Simulation summary

## Be/Hf co-substituted wurtzite GaN with cation-site fractions of 16.7% Be and 16.7% Hf, no applied stress, one quasirandom Ga32Be8Hf8N48 supercell, lowest-energy route found for polarity inversion of 48 f.u., path unconstrained
r2SCAN+rVV10 results
remark: not checked against measurements
ferroelectric switching barrier: 73.7 meV per formula unit

## Li/Ga co-substituted wurtzite ZnO with cation-site fractions of 16.7% Li and 16.7% Ga, no applied stress, one quasirandom Zn32Li8Ga8O48 supercell, lowest-energy route found for polarity inversion of 48 f.u., path unconstrained
r2SCAN+rVV10 results
remark: not checked against measurements
ferroelectric switching barrier: 53.6 meV per formula unit

## Zn/Si co-substituted wurtzite Al0.75Sc0.25N with cation-site fractions of 4.17% Zn and 4.17% Si, no applied stress, one quasirandom Al32Sc12Si2Zn2N48 supercell, lowest-energy route found for polarity inversion of 48 f.u., path unconstrained
PBEsol results
remark: not checked against measurements
ferroelectric switching barrier: 71.9 meV per formula unit

## polar Pca2₁ ZrO2 containing Mg on 6.25% of cation sites together with compensating O-site vacancies on 3.12% of O sites, uniform cation-plane-crossing switching path through Pbcm (oxygen crosses), (001) film, ε_biax = 0%, one quasirandom Zr30Mg2O62 cell
PBEsol results
remark: not checked against measurements; the polar phase is strongly distorted; includes an atom's hop to another site
ferroelectric switching barrier: 133.7 meV per formula unit
reaction energy of polarization switching, E_final − E_initial, without dopant rearrangement: 19.3 meV per formula unit
half of the polarisation reversal 2P_s along the c-axis: 71.7 μC/cm2

## polar Pca2₁ HfO2 containing Gd on 6.25% of cation sites together with compensating O-site vacancies on 1.56% of O sites, ε = +2% (biaxial), (001) film, Hf30Gd2O63 SQS supercell, uniform P reversal, spacer and polar layers trading places
r2SCAN+rVV10 results
remark: not checked against measurements; the path passes a structure below both polar states; probably an upper bound
ferroelectric switching barrier: 20.0 meV per formula unit

## polar Pca2₁ Hf0.5Zr0.5O2 containing Er on 6.25% of cation sites together with compensating O-site vacancies on 1.56% of O sites, (001) film, equibiaxial strain 0%, one SQS realization (Hf15Zr15Er2O63), lowest unconstrained path found for polarization switching in 32 f.u.
HSE06 on r2SCAN+rVV10 geometries results
remark: not checked against measurements; the path passes a structure below both polar states
ferroelectric switching barrier: 34.9 meV per formula unit

## wurtzite AlN with O on 6.25% of the anion sites and compensating vacancies on 2.08% of the cation sites, (0001) film at -3% biaxial strain, Al47N45O3 cell, uniform polarization reversal through the layered hexagonal structure
HSE06 on r2SCAN+rVV10 geometries results
remark: not checked against measurements
ferroelectric switching barrier: 650.1 meV per formula unit

## Gd,Si-codoped polar orthorhombic (Pca2_1) HfO2 with Gd on 12.5% and Si on 6.25% of the cation sites and compensating vacancies on 3.12% of the O sites, stress-free, single Hf26Gd4Si2O62 special quasirandom structure, collective polarization reversal through the Pbcm intermediate with oxygen crossing the cation planes
LDA results
remark: not checked against measurements; the polar phase is strongly distorted
ferroelectric switching barrier: 173.3 meV per formula unit
reaction energy of polarization switching, E_final − E_initial, without dopant rearrangement: 30.7 meV per formula unit
half of the polarisation reversal 2P_s along the c-axis: 74.3 μC/cm2

## polar orthorhombic (Pca21) HfO2 with S on 3.12% of the anion sites, free of stress, Hf32O62S2 per cell, coherent 180° polarization switching through the tetragonal (t) phase
HSE06 on r2SCAN+rVV10 geometries results
remark: not checked against measurements; the tetragonal structure is distorted
ferroelectric switching barrier: 92.0 meV per formula unit

## Na/Y co-substituted wurtzite ZnO with cation-site fractions of 8.33% Na and 8.33% Y, no applied stress, one quasirandom Zn40Na4Y4O48 supercell, lowest-energy route found for polarity inversion of 48 f.u., path unconstrained
LDA results
remark: not checked against measurements
ferroelectric switching barrier: 45.7 meV per formula unit

## Sr/Sn co-substituted wurtzite AlN with cation-site fractions of 8.33% Sr and 8.33% Sn, no applied stress, one quasirandom Al40Sr4Sn4N48 supercell, lowest-energy route found for polarity inversion of 48 f.u., path unconstrained
r2SCAN+rVV10 results
remark: not checked against measurements
ferroelectric switching barrier: 70.2 meV per formula unit

## polar orthorhombic (Pca21) HfO2 with La on 6.25% of the cation sites and Ta on 6.25% of the cation sites, ε = +2% (biaxial), (001) film, Hf28La2Ta2O64 SQS supercell, uniform P reversal, spacer and polar layers trading places
HSE06 on r2SCAN+rVV10 geometries results
remark: not checked against measurements; the path passes a structure below both polar states; the band's highest image may be no saddle; may be too low, as this method's own top may lie elsewhere
ferroelectric switching barrier: 0.5 meV per formula unit

## polar Pca2₁ Hf0.5Zr0.5O2 containing Ba on 3.12% of cation sites together with compensating O-site vacancies on 1.56% of O sites, ε = -2% (biaxial), (111) film, Zr16Hf15BaO63 SQS supercell, uniform P reversal, spacer and polar layers trading places
HSE06 on r2SCAN+rVV10 geometries results
remark: not checked against measurements
ferroelectric switching barrier: 41.5 meV per formula unit

## wurtzite GaN with Sr on 4.17% of the cation sites and Ti on 4.17% of the cation sites, stress-free, one quasi-random Ga44Sr2Ti2N48 cell, lowest unconstrained path found for polarization reversal in 48 formula units
r2SCAN results
remark: not checked against measurements
ferroelectric switching barrier: 98.9 meV per formula unit

## polar orthorhombic ZrO2 (space group Pca2₁), (101) layer, +1% biaxial strain, lowest polarization-inversion path found with no constraint on the path, 32 formula units
r2SCAN results
remark: not checked against measurements; its saddle is one of uniform reversal
ferroelectric switching barrier: 35.5 meV per formula unit

## polar Pca2₁ ZrO2 containing In on 6.25% of cation sites together with compensating O-site vacancies on 1.56% of O sites, ε = -2% (biaxial), (111) film, Zr30In2O63 SQS supercell, uniform P reversal, spacer and polar layers trading places
r2SCAN results
remark: not checked against measurements
ferroelectric switching barrier: 25.9 meV per formula unit
reaction energy of polarization switching, E_final − E_initial, without dopant rearrangement: 14.1 meV per formula unit
half of the polarisation reversal 2P_s along the c-axis: 50.4 μC/cm2

## wurtzite GaN with 33.3% Gd on the cation sublattice, (0001)-oriented film at -3% epitaxial strain, biaxial, one Ga32Gd16N48 special quasirandom structure, uniform switching through the hexagonal layered (h-BN-type) phase
r2SCAN+rVV10 results
remark: not checked against measurements
ferroelectric switching barrier: 431.3 meV per formula unit
reaction energy of polarization switching, E_final − E_initial, without dopant rearrangement: 5.4 meV per formula unit

## cation–anion codoped Pca2₁ ZrO2 (V on 3.12% of cation sites, N on 1.56% of anion sites), mechanically free, single SQS configuration Zr31VO63N, uniform polarization flip, spacer layers turn polar and polar layers turn into spacers
r2SCAN+rVV10 results
remark: not checked against measurements
ferroelectric switching barrier: 36.2 meV per formula unit
reaction energy of polarization switching, E_final − E_initial, without dopant rearrangement: 8.9 meV per formula unit
half of the polarisation reversal 2P_s along the c-axis: 50.0 μC/cm2

## polar orthorhombic (Pca21) HfO2 with Ca on 3.12% of the cation sites and Mo on 3.12% of the cation sites, no applied stress, one quasirandom Hf30CaMoO64 supercell, lowest-energy route found for polarity inversion of 32 f.u., path unconstrained
LDA results
remark: not checked against measurements
ferroelectric switching barrier: 45.3 meV per formula unit

## wurtzite ZnO with 25% Ca on the cation sublattice, (0001) film, equibiaxial strain -3%, one SQS realization (Zn36Ca12O48), lowest unconstrained path found for polarization switching in 48 f.u.
PBEsol results
remark: not checked against measurements
ferroelectric switching barrier: 48.1 meV per formula unit

## polar Pca2₁ HfO2 containing Sr on 6.25% of cation sites together with compensating O-site vacancies on 3.12% of O sites, uniform cation-plane-crossing switching path through Pbcm (oxygen crosses), (111) film, ε_biax = 0%, one quasirandom Hf30Sr2O62 cell
PBEsol results
remark: not checked against measurements
ferroelectric switching barrier: 144.6 meV per formula unit
reaction energy of polarization switching, E_final − E_initial, without dopant rearrangement: 0.0 meV per formula unit
half of the polarisation reversal 2P_s along the c-axis: 63.3 μC/cm2

## polar orthorhombic (Pca21) ZrO2 with Ba on 6.25% of the cation sites and compensating vacancies on 3.12% of the O sites, (001) film at +2% biaxial strain, one quasi-random Zr30Ba2O62 cell, uniform polarization reversal with oxygen crossing the cation planes, through Pbcm
HSE06 on r2SCAN+rVV10 geometries results
remark: not checked against measurements
ferroelectric switching barrier: 153.8 meV per formula unit

## polar Pca2₁ Hf0.5Zr0.5O2 containing Tb on 6.25% of cation sites together with compensating O-site vacancies on 1.56% of O sites, no applied stress, one quasirandom Hf15Zr15Tb2O63 supercell, lowest-energy route found for polarity inversion of 32 f.u., path unconstrained
r2SCAN results
remark: not checked against measurements
ferroelectric switching barrier: 42.0 meV per formula unit

## polar Pca2₁ Hf0.25Zr0.75O2 containing Gd on 6.25% of cation sites together with compensating O-site vacancies on 1.56% of O sites, mechanically free, single SQS configuration Zr23Hf7Gd2O63, uniform polarization flip, spacer layers turn polar and polar layers turn into spacers
r2SCAN results
remark: not checked against measurements
ferroelectric switching barrier: 37.3 meV per formula unit
reaction energy of polarization switching, E_final − E_initial, without dopant rearrangement: 16.1 meV per formula unit
half of the polarisation reversal 2P_s along the c-axis: 45.7 μC/cm2